| Formula | Symmetry | System | Theory | Remark | Substitution energy [eV] |
|---|---|---|---|---|---|
| cubic WCr4Al | F-43m, no. 216 | substitutional Co impurity at the Cr site, 1 in 16 | LDA | doubtful: it includes the strain energy of another functional's geometry | 0.2 |